- a Si dangling bond (backed by two N and one O) with P in place of the Si near the interface of Si4O5N2 on Si(001), 4.1 Å into the amorphous Si4O5N2 from interface 1: hybrid DFT (HSE06) (remark: one site in one model) net magnetic moment (spin only) in charge state 0 0.00 μ_B, nearest-neighbour distance of the P atom (P–O), q = 0 1.632 Å, IAO charge of the P atom, charge state 0 1.10 e
- breaking of the Si–O bond in the SiO₂ model compound SiF₃-OSiH₃ by the HO₂⁻ ion (its O–O bond remaining unbroken) under aqueous conditions, explicit solvation by 3 further H2O, 1 mol dm⁻³ etchant, by an associative mechanism: DLPNO-CCSD(T)/CBS//B3LYP-D4 plus ωB97M-V/SMD solvation (remark: this method missed its lab check; in ωB97M-V/SMD it lies below a neighboring minimum, so is no barrier from that side) ΔG(TS5, Si-O breaking) at 25 °C relative to separated reactants -17.3 kJ/mol
- gaseous Ti(CH3)2Cp2, partial pressure 10 Pa in 100 Pa of N₂: unimolecular rate theory on CCSD(T)//PBE0-D3(BJ) (remark: the same calculation in ωB97M-V missed its lab check on main-group rates) log10 of an upper bound on the summed rates of all one-step unimolecular decomposition channels in s⁻¹ at 100 °C -3.8, log10 of an upper bound on the summed rates of all one-step unimolecular decomposition channels in s⁻¹ at 200 °C -0.4, log10 of an upper bound on the summed rates of all one-step unimolecular decomposition channels in s⁻¹ at 300 °C 2.2, log10 of an upper bound on the summed rates of all one-step unimolecular decomposition channels in s⁻¹ at 400 °C 4.4, temperature giving an upper bound of 0.01 s⁻¹ on the total first-order rate constant for one-step unimolecular decomposition 145 °C
- gas-phase dissociation ZnEt(nBu) → Zn(nBu) + C2H5: B2GP-PLYP-D3(BJ)//ωB97X-D3(BJ) (remark: not checked against measurements) bond dissociation energy D_0 2.78 eV